Simulation summary

Crystal, Space group, Functional, Bulk elastic modulus [GPa]
half-Heusler MgAuSn, "F-43m, #216", PET-OMAD-S (machine-learned potential), 72
cubic perovskite BaRuO3, Pm-3m, PET-OMat-S (machine-learned potential), 151
Mg2Zn3O5, Cm, MACE-MPA-0 (machine-learned potential), 124
Mg3S2Te, P3m1, DFT (LDA), 51